Crystal & System & Method & Remark & Estimated outward kinetic energy of the ejected Hf(OH)$_{5}$ after a recoil of 15.52 eV [eV] & Estimated outward kinetic energy of the ejected Hf(OH)$_{5}$ after a recoil of 17.12 eV [eV] & Estimated outward kinetic energy of the ejected Hf(OH)$_{5}$ after a recoil of 28.54 eV [eV] \\
\hline
a-HfO$_{2}$ with 6.7 OH nm⁻² & recoil ejection of Hf(OH) from the surface, outward momentum normal to the surface imparted to the entire Hf(OH) moiety, attached via 6 Hf–O bonds with its Hf lying 2.22 Å beneath the topmost atom, 1.19 nm² simulation cell, 0 K & r2SCAN molecular dynamics & not checked against measurements; a learned potential made the glass & 0.12 & 2.15 & 12.18 \\